First-principles data

MgRuSn4 in I4/mcm | r²SCAN | reflectance (450 nm) 55 % | reflectance (550 nm) 59 % | reflectance (633 nm) 60 % | reflectance (650 nm) 60 %
LaRhSi2 in No. 166 | r²SCAN | reflectance (450 nm) 42 % | reflectance (550 nm) 39 % | reflectance (633 nm) 41 % | reflectance (650 nm) 42 %
Mg4Ag15Al in No. 123 | r²SCAN | reflectance (450 nm) 56 % | reflectance (550 nm) 80 % | reflectance (633 nm) 95 % | reflectance (650 nm) 95 %
TiPd4Au2 in C2/m | r²SCAN | reflectance (450 nm) 67 % | reflectance (550 nm) 70 % | reflectance (633 nm) 66 % | reflectance (650 nm) 65 %
La2Pd4Al3Ge in No. 115 | r²SCAN | reflectance (450 nm) 46 % | reflectance (550 nm) 57 % | reflectance (633 nm) 62 % | reflectance (650 nm) 63 %
CaIrO3 in R-3c | r²SCAN | reflectance (450 nm) 33 % | reflectance (550 nm) 27 % | reflectance (633 nm) 24 % | reflectance (650 nm) 23 %
NbFeCoIn in No. 216 | r²SCAN | reflectance (450 nm) 54 % | reflectance (550 nm) 50 % | reflectance (633 nm) 52 % | reflectance (650 nm) 52 %
ZrNb2Co in P21/m | r²SCAN | reflectance (450 nm) 56 % | reflectance (550 nm) 62 % | reflectance (633 nm) 65 % | reflectance (650 nm) 64 %
Rh2SbAs in No. 31 | r²SCAN | reflectance (450 nm) 47 % | reflectance (550 nm) 51 % | reflectance (633 nm) 52 % | reflectance (650 nm) 52 %
Y4SiBiSe2 in No. 10 | r²SCAN+rVV10 | reflectance (450 nm) 34 % | reflectance (550 nm) 35 % | reflectance (633 nm) 37 % | reflectance (650 nm) 37 %
Sc2ZrRu2 in No. 65 | r²SCAN | reflectance (450 nm) 44 % | reflectance (550 nm) 47 % | reflectance (633 nm) 56 % | reflectance (650 nm) 57 %
Sc5Re24 in No. 217 | r²SCAN | reflectance (450 nm) 59 % | reflectance (550 nm) 60 % | reflectance (633 nm) 59 % | reflectance (650 nm) 59 %
Y2MgIr3Si4 in No. 115 | r²SCAN | reflectance (450 nm) 38 % | reflectance (550 nm) 48 % | reflectance (633 nm) 54 % | reflectance (650 nm) 55 %
TiAgAl6 in No. 187 | r²SCAN | reflectance (450 nm) 63 % | reflectance (550 nm) 66 % | reflectance (633 nm) 64 % | reflectance (650 nm) 65 %
Y6Ir2In in No. 71 | r²SCAN | reflectance (450 nm) 48 % | reflectance (550 nm) 55 % | reflectance (633 nm) 53 % | reflectance (650 nm) 53 %
Ca3Ag2Ge4 in No. 12 | r²SCAN | reflectance (450 nm) 45 % | reflectance (550 nm) 43 % | reflectance (633 nm) 43 % | reflectance (650 nm) 44 %
Ni2InSn in No. 59 | r²SCAN | reflectance (450 nm) 49 % | reflectance (550 nm) 52 % | reflectance (633 nm) 62 % | reflectance (650 nm) 63 %
CaMgPd in No. 62 | r²SCAN | reflectance (450 nm) 56 % | reflectance (550 nm) 69 % | reflectance (633 nm) 74 % | reflectance (650 nm) 74 %
MnFeZnN in R3m | r²SCAN | reflectance (450 nm) 47 % | reflectance (550 nm) 50 % | reflectance (633 nm) 53 % | reflectance (650 nm) 54 %
ScNiAs in No. 62 | r²SCAN | reflectance (450 nm) 46 % | reflectance (550 nm) 49 % | reflectance (633 nm) 51 % | reflectance (650 nm) 51 %
In2Bi in No. 71 | r²SCAN+rVV10 | reflectance (450 nm) 76 % | reflectance (550 nm) 78 % | reflectance (633 nm) 81 % | reflectance (650 nm) 82 %
BaNiAs2 in No. 42 | r²SCAN | reflectance (450 nm) 37 % | reflectance (550 nm) 36 % | reflectance (633 nm) 41 % | reflectance (650 nm) 41 %
La4CuAg in P4/mmm | r²SCAN | reflectance (450 nm) 57 % | reflectance (550 nm) 60 % | reflectance (633 nm) 63 % | reflectance (650 nm) 63 %
BiMnSe2 in No. 166 | r²SCAN+rVV10 | reflectance (450 nm) 46 % | reflectance (550 nm) 45 % | reflectance (633 nm) 45 % | reflectance (650 nm) 46 %
La10Si8N3 in No. 189 | r²SCAN | reflectance (450 nm) 42 % | reflectance (550 nm) 41 % | reflectance (633 nm) 45 % | reflectance (650 nm) 45 %
ZrIrAl5 in No. 123 | r²SCAN | reflectance (450 nm) 49 % | reflectance (550 nm) 48 % | reflectance (633 nm) 51 % | reflectance (650 nm) 51 %
La2Pd12Si7 in No. 147 | r²SCAN | reflectance (450 nm) 47 % | reflectance (550 nm) 50 % | reflectance (633 nm) 54 % | reflectance (650 nm) 55 %
YMoGe3 in No. 194 | r²SCAN | reflectance (450 nm) 53 % | reflectance (550 nm) 50 % | reflectance (633 nm) 47 % | reflectance (650 nm) 47 %
B82 Ni2In | r²SCAN | reflectance (450 nm) 34 % | reflectance (550 nm) 45 % | reflectance (633 nm) 54 % | reflectance (650 nm) 55 %
Au6Zn5 in Immm | r²SCAN | reflectance (450 nm) 67 % | reflectance (550 nm) 76 % | reflectance (633 nm) 85 % | reflectance (650 nm) 86 %
PtAg2 in No. 164 | r²SCAN | reflectance (450 nm) 58 % | reflectance (550 nm) 58 % | reflectance (633 nm) 65 % | reflectance (650 nm) 67 %
NiAu3As8 in No. 148 | r²SCAN | reflectance (450 nm) 59 % | reflectance (550 nm) 59 % | reflectance (633 nm) 57 % | reflectance (650 nm) 57 %